amorphous InGaO_x (In/Ga = 3/1), In atom (neighbours O at 2.11, 2.12, 2.14, 2.17, 2.21 and 2.57 Å; nearest metal In at 3.22 Å; 2.6 Å from the defect) at interstitial H (charge +1; as a hydroxyl; nearest metals Ga at 2.4 Å, In at 2.6 Å, In at 2.7 Å, In at 2.8 Å and In at 3.1 Å) / r²SCAN (remark: not checked against measurements; a learned potential made the glass; without the cell's charged background, about 0.2 eV higher per unit of positive charge; with the core hole its sign may differ) / In 1s XPS binding energy shift (initial-state approximation) referenced to the mean of all In sites in the defect-free film 0.20 eV / ΔEB(In 1s, initial state) with respect to the same site in the defect-free cell 0.27 eV
amorphous In-Ga-Zn oxide (In:Ga:Zn = 5:1:6), In atom (bonded to 5 O; to 6 O without the defect; 3.39 Å from the defect) at interstitial H (charge +1; as a hydroxyl; nearest metals In at 2.6 Å, Zn at 2.7 Å, In at 2.8 Å, In at 2.8 Å and Ga at 2.9 Å) / r²SCAN (remark: not checked against measurements; a learned potential made the glass; without the cell's charged background, about 0.2 eV higher per unit of positive charge; with the core hole its sign may differ) / In 1s XPS binding energy shift (initial-state approximation) referenced to the mean of all In sites in the defect-free film 0.08 eV / ΔEB(In 1s, initial state) with respect to the same site in the defect-free cell -0.07 eV
amorphous InZnO_x (In/Zn = 2/1), In atom (with a share of the trapped electrons; neighbours O at 2.13, 2.15 and 2.24 Å; nearest metal Zn at 3.20 Å; 1.56 Å from the defect) at an O vacancy (charge 0; the missing O was bonded to 3 In; nearest metals In at 1.6 Å, In at 2.0 Å, In at 2.4 Å, Zn at 3.1 Å and In at 3.5 Å) / r²SCAN (remark: not checked against measurements; a learned potential made the glass; with the core hole its sign may differ) / In 1s XPS binding energy shift (initial-state approximation) referenced to the mean of all In sites in the defect-free film 0.49 eV / ΔEB(In 1s, initial state) with respect to the same site in the defect-free cell 1.01 eV
amorphous InGaO_x (In/Ga = 2/1), In atom (bonded to 5 O; to 6 O without the defect; 2.58 Å from the defect) at an O vacancy holding one H (charge +1; as H on metal; the missing O was bonded to 4 In; nearest metals In at 2.2 Å, In at 2.2 Å, In at 2.4 Å, In at 2.6 Å and In at 3.6 Å) / r²SCAN (remark: not checked against measurements; a learned potential made the glass; without the cell's charged background, about 0.2 eV higher per unit of positive charge; with the core hole its sign may differ) / In 1s XPS binding energy shift (initial-state approximation) referenced to the mean of all In sites in the defect-free film 0.56 eV / ΔEB(In 1s, initial state) with respect to the same site in the defect-free cell 0.23 eV
amorphous oxide with a metal composition of In:Ga:Zn = 10:1:1, In atom (bonded to 6 O; 3.98 Å from the defect) at an O vacancy holding two H (charge +2; as one H on metal and a hydroxyl; the missing O was bonded to 2 In and 1 Ga; nearest metals Ga at 1.8 Å, In at 2.0 Å, In at 2.3 Å, In at 3.2 Å and In at 3.5 Å) / r²SCAN (remark: not checked against measurements; a learned potential made the glass; without the cell's charged background, about 0.2 eV higher per unit of positive charge; with the core hole its sign may differ) / In 1s XPS binding energy shift (initial-state approximation) referenced to the mean of all In sites in the defect-free film 0.27 eV / ΔEB(In 1s, initial state) with respect to the same site in the defect-free cell 0.11 eV
amorphous In2O3, In atom (neighbours O at 2.14, 2.20, 2.20, 2.34 and 2.41 Å; H at 1.79 Å; nearest metal In at 3.18 Å; 1.79 Å from the defect) at an O vacancy holding two H (charge 0; as two H on metals; the missing O was bonded to 3 In; nearest metals In at 2.2 Å, In at 2.3 Å, In at 2.4 Å, In at 3.2 Å and In at 3.2 Å) / r²SCAN (remark: not checked against measurements; a learned potential made the glass; with the core hole its sign may differ) / In 1s XPS binding energy shift (initial-state approximation) referenced to the mean of all In sites in the defect-free film 0.26 eV / ΔEB(In 1s, initial state) with respect to the same site in the defect-free cell 0.01 eV
amorphous InZnO_x (In/Zn = 1/2), In atom (bonded to 5 O; 3.65 Å from the defect) at an O vacancy holding one H (charge -1; as H on metal; the missing O was bonded to 3 Zn; nearest metals Zn at 1.7 Å, Zn at 1.7 Å, Zn at 2.8 Å, Zn at 3.1 Å and In at 3.1 Å) / r²SCAN (remark: not checked against measurements; a learned potential made the glass; it may ionize in a larger cell; metals trap two of the electrons, and in HSE06 such forms are almost never as stable as charge +1; includes a lasting rearrangement of the glass; without the cell's charged background, about 0.2 eV higher per unit of positive charge; with the core hole its sign may differ) / In 1s XPS binding energy shift (initial-state approximation) referenced to the mean of all In sites in the defect-free film -0.21 eV / ΔEB(In 1s, initial state) with respect to the same site in the defect-free cell -0.14 eV
amorphous In-Ga-Zn oxide (In:Ga:Zn = 1:4:1), In atom (bonded to 6 O; 2.99 Å from the defect) at interstitial H (charge -1; as H on metal; nearest metals In at 1.9 Å, In at 2.1 Å, Ga at 2.8 Å, In at 3.0 Å and Ga at 3.0 Å) / r²SCAN (remark: not checked against measurements; a learned potential made the glass; usually not the lowest form at this charge; without the cell's charged background, about 0.2 eV higher per unit of positive charge; with the core hole its sign may differ) / In 1s XPS binding energy shift (initial-state approximation) referenced to the mean of all In sites in the defect-free film -0.06 eV / ΔEB(In 1s, initial state) with respect to the same site in the defect-free cell 0.04 eV
amorphous In-Ga-Zn oxide (In:Ga:Zn = 1:2:1), In atom (bonded to 6 O; 3.63 Å from the defect) at interstitial H (charge -1; as H on metal; nearest metals Zn at 1.6 Å, Ga at 1.8 Å, Ga at 2.6 Å, Ga at 3.2 Å and In at 3.2 Å) / r²SCAN (remark: not checked against measurements; a learned potential made the glass; usually not the lowest form at this charge; includes a lasting rearrangement of the glass; without the cell's charged background, about 0.2 eV higher per unit of positive charge; with the core hole its sign may differ) / In 1s XPS binding energy shift (initial-state approximation) referenced to the mean of all In sites in the defect-free film -0.01 eV / ΔEB(In 1s, initial state) with respect to the same site in the defect-free cell 0.24 eV
amorphous In-Ga-Zn oxide (In:Ga:Zn = 2:3:1), In atom (bonded to 4 O; to 5 O without the defect; 3.08 Å from the defect) at interstitial H (charge -1; as a hydroxyl; nearest metals Ga at 2.4 Å, Ga at 2.5 Å, In at 2.6 Å, Ga at 2.7 Å and In at 2.9 Å) / r²SCAN (remark: not checked against measurements; a learned potential made the glass; it may ionize in a larger cell; metals trap two of the electrons, and in HSE06 such forms are almost never as stable as charge +1; without the cell's charged background, about 0.2 eV higher per unit of positive charge; with the core hole its sign may differ) / In 1s XPS binding energy shift (initial-state approximation) referenced to the mean of all In sites in the defect-free film -0.22 eV / ΔEB(In 1s, initial state) with respect to the same site in the defect-free cell 0.07 eV
amorphous In-Ga oxide (In:Ga = 1:1), In atom (bonded to 5 O; 3.78 Å from the defect) at interstitial H (charge -1; as H on metal; nearest metals In at 1.7 Å, Ga at 2.7 Å, In at 2.8 Å, Ga at 2.8 Å and Ga at 3.4 Å) / r²SCAN (remark: not checked against measurements; a learned potential made the glass; usually not the lowest form at this charge; without the cell's charged background, about 0.2 eV higher per unit of positive charge; with the core hole its sign may differ) / In 1s XPS binding energy shift (initial-state approximation) referenced to the mean of all In sites in the defect-free film 0.22 eV / ΔEB(In 1s, initial state) with respect to the same site in the defect-free cell 0.04 eV
amorphous oxide with a metal composition of In:Ga:Zn = 3:1:2, In atom (bonded to 5 O; to 6 O without the defect; 2.59 Å from the defect) at an O vacancy (charge +2; the missing O was bonded to 2 In, 1 Ga and 1 Zn; nearest metals In at 1.9 Å, Ga at 2.0 Å, In at 2.6 Å, In at 2.9 Å and Zn at 3.2 Å) / r²SCAN (remark: not checked against measurements; a learned potential made the glass; includes a lasting rearrangement of the glass; without the cell's charged background, about 0.2 eV higher per unit of positive charge; with the core hole its sign may differ) / In 1s XPS binding energy shift (initial-state approximation) referenced to the mean of all In sites in the defect-free film 0.46 eV / ΔEB(In 1s, initial state) with respect to the same site in the defect-free cell 0.25 eV
amorphous InGaZnO4 with a low mass density of 4.75 g cm⁻³, In atom (bonded to 5 O; to 4 O without the defect; 2.73 Å from the defect) at interstitial H (charge +1; as a hydroxyl; nearest metals Ga at 2.4 Å, Zn at 2.6 Å, In at 2.7 Å, Ga at 3.2 Å and Zn at 3.3 Å) / r²SCAN (remark: not checked against measurements; a learned potential made the glass; includes a lasting rearrangement of the glass; without the cell's charged background, about 0.2 eV higher per unit of positive charge; with the core hole its sign may differ) / In 1s XPS binding energy shift (initial-state approximation) referenced to the mean of all In sites in the defect-free film 0.26 eV / ΔEB(In 1s, initial state) with respect to the same site in the defect-free cell -0.17 eV
amorphous InZnO_x (In/Zn = 5/1), In atom (neighbours O at 2.13, 2.15, 2.16, 2.18, 2.25 and 2.26 Å; nearest metal In at 3.20 Å; 2.8 Å from the defect) at interstitial H (charge +1; as a hydroxyl; nearest metals In at 2.6 Å, In at 2.7 Å, In at 2.8 Å, In at 2.9 Å and In at 3.0 Å) / r²SCAN (remark: not checked against measurements; a learned potential made the glass; without the cell's charged background, about 0.2 eV higher per unit of positive charge; with the core hole its sign may differ) / In 1s XPS binding energy shift (initial-state approximation) referenced to the mean of all In sites in the defect-free film -0.01 eV / ΔEB(In 1s, initial state) with respect to the same site in the defect-free cell 0.26 eV
amorphous In-Ga-Zn oxide (In:Ga:Zn = 4:1:1), In atom (with a share of the trapped electrons; neighbours O at 2.13, 2.15 and 2.23 Å; nearest metal In at 2.89 Å; 2.62 Å from the defect) at interstitial H (charge -1; as a hydroxyl; nearest metals In at 2.6 Å, In at 2.7 Å, In at 2.7 Å, In at 2.7 Å and In at 2.7 Å) / r²SCAN (remark: not checked against measurements; a learned potential made the glass; the structure isn't a minimum in HSE06; it may ionize in a larger cell; metals trap two of the electrons, and in HSE06 such forms are almost never as stable as charge +1; without the cell's charged background, about 0.2 eV higher per unit of positive charge; with the core hole its sign may differ) / In 1s XPS binding energy shift (initial-state approximation) referenced to the mean of all In sites in the defect-free film 0.66 eV / ΔEB(In 1s, initial state) with respect to the same site in the defect-free cell 0.05 eV
amorphous In-Ga oxide (In:Ga = 1:2), In atom (with a share of the trapped electrons; neighbours O at 2.12, 2.15, 2.22 and 2.25 Å; nearest metal Ga at 2.64 Å; 3.7 Å from the defect) at interstitial H (charge -1; as a hydroxyl; nearest metals Ga at 2.4 Å, Ga at 2.5 Å, Ga at 2.8 Å, In at 2.9 Å and In at 3.2 Å) / r²SCAN (remark: not checked against measurements; a learned potential made the glass; metals trap two of the electrons, and in HSE06 such forms are almost never as stable as charge +1; includes a lasting rearrangement of the glass; without the cell's charged background, about 0.2 eV higher per unit of positive charge; with the core hole its sign may differ) / In 1s XPS binding energy shift (initial-state approximation) referenced to the mean of all In sites in the defect-free film -0.05 eV / ΔEB(In 1s, initial state) with respect to the same site in the defect-free cell 0.13 eV